S8TaV2W in Pmm2, (010) in-plane biaxial strain of +2.4%, no out-of-plane cell relaxation by r2SCAN+D3(BJ) → total magnetic moment per atom 0.22 μB per atom
BeHg4Se5 in I-4, (001)-plane biaxial strain: +1% by DFT-r2SCAN → strain energy E_s 0.821 meV per atom, mean in-plane stress σ_∥ (positive = tensile) 0.497 GPa
ScGe in Cmcm by LAK → atomic volume 19.6 Å^3/atom
Bi2LaMgNi2 in P-3m1 by DFT-HSE06 (remark: without LO-TO splitting) → highest optical phonon frequency at Γ 231 1/cm
Hf2NZr in Cmmm by DFT-PBEsol → Poisson's ratio ν_H in the Hill approximation 0.286, longitudinal wave velocity of the polycrystalline aggregate 4.651 km s⁻¹, speed of sound (shear waves, polycrystal) 2.546 km s⁻¹, Debye temperature derived from elastic moduli 327.5 K
NbTaV in Imma by TPSS (remark: doubtful: it includes the strain energy of another functional's geometry) → E_form 0.06 eV/atom
MgSe4Te2Zn5 in P31m by DFT-PBEsol (remark: without LO-TO splitting) → highest optical phonon frequency at Γ 263 1/cm
GeO6SnTi2 in Pm by rVV10 → calculated electronic band gap 2.40 eV